First-principles data

When HfZrCO (P4/mmm) is calculated with OFR2, the heat of formation is -1.79 eV atom⁻¹.